DFT results

the reaction C2H5* → C2H4* + H* on Si-terminated IrSi(011) (axes b < a < c) by r2SCAN+rVV10//rev-vdW-DF2 (remark: the same calculation in rev-vdW-DF2 missed its lab check) -> energy barrier for the surface reaction from the adsorbed initial state 1.37 eV
reaction cyclo[CH(SiH2)CHCHCHCH]* → cyclo[CH(SiH)CHCHCHCH]* + H* on Si-terminated C49-TiSi2(021) (axes a < c < b) by RPBE//rev-vdW-DF2 (remark: the saddle has no imaginary mode on a rigid slab; the surface itself rearranges; the barrier may be too low, as DFT didn't follow the whole path) -> energy barrier for the surface reaction from the adsorbed initial state 0.57 eV
the reaction Ni(CH2CHCH2)2* → Ni(CH2CHCH2)* + CH2CHCH2* on Ni/Si-terminated NiSi(111) by optB88-vdW//rev-vdW-DF2 (remark: the same calculation in rev-vdW-DF2 missed its lab check) -> energy barrier for the surface reaction from the adsorbed initial state 0.67 eV, TS energy vs. gas-phase reactant -2.58 eV
cyclo[C(CH2CH3)(SiCl2)CHCHCHCH]* ⟶ cyclo[C(CH2CH3)(SiCl)CHCHCHCH]* + Cl* on CoSi2(111) with Si termination by RPBE//rev-vdW-DF2 -> energy barrier for the surface reaction from the adsorbed initial state 0.05 eV
the reaction CH3CH2CH2CH* → CH3CH2CH2C* + H* on Mo(110) by rev-vdW-DF2 (remark: this method missed its lab check) -> energy barrier for the surface reaction from the adsorbed initial state 0.29 eV
surface reaction SiCl2N(CH3)2* → SiClN(CH3)2* + Cl* on the Ni-terminated δ-Ni2Si(100) surface (axes b < a < c) by RPBE//rev-vdW-DF2 -> energy barrier for the surface reaction from the adsorbed initial state 0.33 eV
the reaction Ta(CH3)3Cl2* → Ta(CH3)2Cl2* + CH3* on N-terminated ε-TaN(10-11) by optB88-vdW//rev-vdW-DF2 (remark: the same calculation in rev-vdW-DF2 missed its lab check; it probably has a faster way to split; further bonds break past the saddle) -> energy barrier for the surface reaction from the adsorbed initial state 0.02 eV, TS energy vs. gas-phase reactant -3.49 eV
the reaction Al(N(CH3)2)2* → Al(N(CH3)2)* + N(CH3)2* on Al/Ni-terminated NiAl(110) by rev-vdW-DF2 (remark: this method missed its lab check) -> energy barrier for the surface reaction from the adsorbed initial state 1.09 eV
CO2* → CO* + O* on Ru(0001) precovered with 9.8 O/nm², 1.02 nm² cell by rev-vdW-DF2 (remark: this method missed its lab check on clean surfaces' barriers) -> energy barrier for the surface reaction from the adsorbed initial state 0.80 eV, activation barrier for the back reaction starting from separately adsorbed products 1.27 eV, TS energy vs. gas-phase reactant 0.60 eV
breakdown of CH2CH(CH)O already adsorbed on iridium (111) into CH2CHO* and CH* by RPBE//rev-vdW-DF2 -> energy barrier for the surface reaction from the adsorbed initial state 0.43 eV
reaction Mo((CH3)3CN)2(N(CH3)2)2* → Mo((CH3)3CN)(N(CH3)2)2* + (CH3)3CN* on Si-terminated Mo3Si(110) by RPBE//rev-vdW-DF2 (remark: the barrier may be far too high, as the path may not begin at the reactant's lowest pose; the reactant is unbound in this method, so this means little) -> energy barrier for the surface reaction from the adsorbed initial state 1.62 eV
Si2H6(ads) → SiH3SiH2(ads) + H(ads) on Rh(111) at a Cl precoverage of 6.0 nm⁻², 1.01 nm² cell by RPBE//rev-vdW-DF2 (remark: it may split as it lands; the saddle has no imaginary mode on a rigid slab; the saddle is mainly another motion than the bond's breaking; the reactant is unbound in this method, so this means little) -> energy barrier for the surface reaction from the adsorbed initial state 0.17 eV
CH3OH* → CH3* + OH* on Si-terminated tetragonal MoSi2(112) by r2SCAN+rVV10//rev-vdW-DF2 (remark: the same calculation in rev-vdW-DF2 missed its lab check) -> energy barrier for the surface reaction from the adsorbed initial state 0.86 eV, TS energy vs. gas-phase reactant 0.03 eV
dissociation of SiH3Br* into SiH3* and Br* on the Si-terminated TiSi(210) surface (lattice parameters b < c < a) by RPBE//rev-vdW-DF2 (remark: it probably has a faster way to split) -> energy barrier for the surface reaction from the adsorbed initial state 0.04 eV, TS energy vs. gas-phase reactant -0.60 eV
Cl atom transfer from adsorbed AlCl3I to the Al-terminated Al3Ta(110) surface, leaving AlCl2I* by rev-vdW-DF2 (remark: this method missed its lab check) -> energy barrier for the surface reaction from the adsorbed initial state 0.69 eV
decomposition of surface-bound SiI2N(CH3)2 to surface-bound N(CH3)2 and SiI2 on silicon-terminated NbSi2(10-12) by RPBE//rev-vdW-DF2 -> energy barrier for the surface reaction from the adsorbed initial state 0.53 eV